Calculated properties

Formula	Space group	Method	Cell volume per atom [A^3/atom]
As2 Bi6 In3 Sb1	C2/m	r²SCAN	29.7
AuPbBi	Fddd	r²SCAN	26.5